With DFT (PBEsol), we obtain for Ti$_{4}$MnCo$_{3}$ (P4/mmm) a volume per atom of 12.6 Å³/atom.
With WC, we obtain for Ag$_{2}$TlInS$_{4}$ (I$\bar{4}$) a volume per atom of 24.8 Å³/atom.
Calculations on IrPd8 (I4/mmm) with DFT (PBEsol) yield a volume per atom of 14.5 Å³/atom.
Calculations on Y4GaAu3 (Cm) with r2SCAN meta-GGA yield a volume per atom of 23.8 Å³/atom.
Calculations on barium oxide (P4/nmm) with HSE06+D3 yield a volume per atom of 20.4 Å³/atom.
Calculations on KAuC$_{2}$ (P4/mmm) with HSE06 hybrid DFT yield a volume per atom of 24.3 Å³/atom.
With CHGNet 0.3.0 (machine-learned potential), we obtain for CaNiO$_{3}$ (I4/mcm) a volume per atom of 10.6 Å³/atom.
With SevenNet-0 (machine-learned potential), we obtain for B1 aluminum phosphide a volume per atom of 16.2 Å³/atom.